First-principles data

We ran r²SCAN+rVV10 on Bi4InSe7 (R-3m, rhombohedral) and found that its formation energy per atom is -0.47 eV per atom.